Calculated properties

Zr2Ti2IrCu (Pmm2), 2 + 2 superlattice by r²SCAN => average bond length from Zr to its 14 closest atoms 3.071 Å
ZrNbFe (Pmmn, #59), superlattice period 2 + 2 by GGA-PBEsol => average bond length from Zr to its 14 closest atoms 2.992 Å
ZrTiNb4Cd2 (Pmmm, #47), superlattice period 2 + 2 by r²SCAN => average bond length from Zr to its 14 closest atoms 3.103 Å